HSE06+D3(BJ) run on N2S3O (space group Cc), at 8 GPa (remark: without LO-TO splitting) finished: ω_max(Γ) = 1116 cm^-1
DFT-r2SCAN run on B5N3PAs (space group No. 44), +0.75% shear strain between [001] and [100] (remark: without LO-TO splitting) finished: ω_max(Γ) = 1039 cm^-1
DFT-PBEsol run on Al3BP4 (space group No. 115) (remark: without LO-TO splitting) finished: ω_max(Γ) = 627 cm^-1
DFT-HSE06 run on Pd4S (space group No. 114), +2% uniaxial strain along [110] (remark: without LO-TO splitting) finished: ω_max(Γ) = 357 cm^-1
DFT-PBEsol run on NbTi2MoB4 (space group No. 38) (remark: without LO-TO splitting) finished: ω_max(Γ) = 723 cm^-1
PET-OMat-S (machine-learned potential) run on NbVFe (space group No. 74), -1.2% biaxial strain in the (010) plane (remark: without LO-TO splitting) finished: ω_max(Γ) = 369 cm^-1
PET-OMat-S+D3(BJ) (machine-learned potential) run on Ga4Te3Se (space group P3m1), at 4.5 GPa (remark: without LO-TO splitting) finished: ω_max(Γ) = 307 cm^-1
DFT-HSE06 run on RbNa4AuP2 (space group R-3m) (remark: without LO-TO splitting) finished: ω_max(Γ) = 311 cm^-1